First-principles data

Formula & Space group & Functional & Remark & Lowest optical phonon frequency at Γ (imaginary shown as negative) [1/cm] \\
\hline
InGaNSb & Pmm2 & SevenNet-0 (machine-learned potential) & doubtful: it relaxed to a cell whose proportions differ from the given one's by over 8% & 42.67 \\